Simulation summary

DFT (PBEsol) run on rhombohedral cadmium cyanamide (CdCN2) [R-3m, rhombohedral] finished: elastic constant C33 = 265.2 GPa, elastic constant C44 = 11.64 GPa, Poisson's ratio (Hill average) = 0.386, longitudinal speed of sound in a polycrystal = 5.200 km/s, transverse speed of sound in a polycrystal = 2.241 km/s, elastic Debye temperature = 319.7 K